{"compound": "C13H24ClNO", "space_group": "P-1, No. 2", "method": "r²SCAN+rVV10 shifted to the HSE06 gap", "direct absorption onset at α = 1 μm⁻¹ [eV]": 5.23, "calculated energy difference ΔE (absorption onset minus band gap) [eV]": 0.04, "direct absorption onset at α = 10 μm⁻¹ [eV]": 5.85, "linear absorption coefficient (direct transitions, 589 nm) [per μm]": 0.00, "η_max of an ideal 0.5 μm thick solar cell (direct transitions only) [%]": 0.0}
{"compound": "Rb3Zn2PdF9", "space_group": "P-3m1", "method": "r²SCAN shifted to the HSE06 gap", "direct absorption onset at α = 1 μm⁻¹ [eV]": 3.84, "calculated energy difference ΔE (absorption onset minus band gap) [eV]": 0.16, "direct absorption onset at α = 10 μm⁻¹ [eV]": 4.10, "linear absorption coefficient (direct transitions, 589 nm) [per μm]": 0.00, "η_max of an ideal 0.5 μm thick solar cell (direct transitions only) [%]": 0.2}
{"compound": "LiLa3GeS7", "space_group": "P63", "method": "r²SCAN shifted to the HSE06 gap", "direct absorption onset at α = 1 μm⁻¹ [eV]": 3.31, "calculated energy difference ΔE (absorption onset minus band gap) [eV]": 0.47, "direct absorption onset at α = 10 μm⁻¹ [eV]": 3.52, "linear absorption coefficient (direct transitions, 589 nm) [per μm]": 0.00, "η_max of an ideal 0.5 μm thick solar cell (direct transitions only) [%]": 2.4}
{"compound": "NaSmP4O12", "space_group": "P21/c", "method": "r²SCAN shifted to the HSE06 gap", "remark": "4f levels left out", "direct absorption onset at α = 1 μm⁻¹ [eV]": 8.14, "calculated energy difference ΔE (absorption onset minus band gap) [eV]": 0.44, "direct absorption onset at α = 10 μm⁻¹ [eV]": 8.45, "linear absorption coefficient (direct transitions, 589 nm) [per μm]": 0.00, "η_max of an ideal 0.5 μm thick solar cell (direct transitions only) [%]": 0.0}
{"compound": "Pb2Cu3O14N2Se2", "space_group": "Cmc21, No. 36", "method": "r²SCAN+rVV10 shifted to the HSE06 gap", "direct absorption onset at α = 1 μm⁻¹ [eV]": 3.62, "calculated energy difference ΔE (absorption onset minus band gap) [eV]": 0.22, "direct absorption onset at α = 10 μm⁻¹ [eV]": 4.04, "linear absorption coefficient (direct transitions, 589 nm) [per μm]": 0.00, "η_max of an ideal 0.5 μm thick solar cell (direct transitions only) [%]": 0.8}
{"compound": "YGdO3", "space_group": "Pnma, No. 62", "method": "r²SCAN shifted to the HSE06 gap", "direct absorption onset at α = 1 μm⁻¹ [eV]": 6.19, "calculated energy difference ΔE (absorption onset minus band gap) [eV]": 0.03, "direct absorption onset at α = 10 μm⁻¹ [eV]": 6.31, "linear absorption coefficient (direct transitions, 589 nm) [per μm]": 0.00, "η_max of an ideal 0.5 μm thick solar cell (direct transitions only) [%]": 0.0}
{"compound": "KCdZn2(BO3)2F", "space_group": "P-31c", "method": "r²SCAN shifted to the HSE06 gap", "direct absorption onset at α = 1 μm⁻¹ [eV]": 5.31, "calculated energy difference ΔE (absorption onset minus band gap) [eV]": 0.68, "direct absorption onset at α = 10 μm⁻¹ [eV]": 6.35, "linear absorption coefficient (direct transitions, 589 nm) [per μm]": 0.00, "η_max of an ideal 0.5 μm thick solar cell (direct transitions only) [%]": 0.0}
{"compound": "Bi25VO40", "space_group": "C2", "method": "r²SCAN shifted to the HSE06 gap", "direct absorption onset at α = 1 μm⁻¹ [eV]": 3.62, "calculated energy difference ΔE (absorption onset minus band gap) [eV]": 0.66, "direct absorption onset at α = 10 μm⁻¹ [eV]": 3.95, "linear absorption coefficient (direct transitions, 589 nm) [per μm]": 0.00, "η_max of an ideal 0.5 μm thick solar cell (direct transitions only) [%]": 1.2}